Calculated properties

cubic BAs (space group F-43m, No. 216), 3 GPa; PBE+D3(BJ); harmonic mean of the directional hole effective masses 0.236 m_0
RbLiO (space group P6_3/mmc, No. 194); optB88-vdW; harmonic mean of the directional hole effective masses 1.510 m_0; shear modulus (VRH average) 30.57 GPa; polycrystalline Young's modulus (Hill) 74.80 GPa; stiffness matrix element C11 92.24 GPa; stiffness matrix element C12 26.93 GPa
Ga3Al2N5 (space group R3m, No. 160), under biaxial strain of -0.75% in the (0001) plane; PBEsol; harmonic mean of the directional hole effective masses 0.552 m_0; energy relative to the unstrained structure 1.841 meV atom⁻¹; avg. in-plane stress (+ = tension) -3.500 GPa
InYN2 (space group R3m, No. 160); TPSS (remark: doubtful); harmonic mean of the directional hole effective masses 0.828 m_0
W2Mo2SeTe7 (space group P3m1); optB88-vdW; harmonic mean of the directional hole effective masses 1.197 m_0
SnWO5 (space group Cc, No. 9), -3% [010] uniaxial strain; r2SCAN (remark: doubtful); harmonic mean of the directional hole effective masses 7.173 m_0
Si2CO6 (space group C2, No. 5), +2.4% [010] uniaxial strain; PBE+D3; harmonic mean of the directional hole effective masses 2.627 m_0
InGa2Al3N6 (space group P3m1, No. 156), sheared by +2.25% between the [1-100] and [0001] axes; PBEsol; harmonic mean of the directional hole effective masses 0.666 m_0; energy relative to the unstrained structure 1.501 meV atom⁻¹; tangential stress 1.843 GPa
brannerite CdV2O6; r2SCAN+rVV10; harmonic mean of the directional hole effective masses 1.126 m_0
BaO (space group P4/nmm, No. 129), with the lattice vectors of PbO; vdW-DF-cx; harmonic mean of the directional hole effective masses 1.508 m_0
Zn2Sc2S5 (space group P-3m1, No. 164); LDA; harmonic mean of the directional hole effective masses 1.016 m_0
ZrSi2O6 (space group C222, No. 21), (100) biaxial strain, ε∥ = -4.5%, ε⊥ = 0; LDA (remark: doubtful); harmonic mean of the directional hole effective masses 1.647 m_0